Simulation summary

Calculations on delta3-molybdenum mononitride (partner: Mg(0001), face: (0 0 1)) with a learned potential, on a structure that it relaxed and DFT didn't yield a work of adhesion to Mg(0001) from a machine-learning potential (structure relaxed with the potential, not with DFT) of 4.36 J m⁻².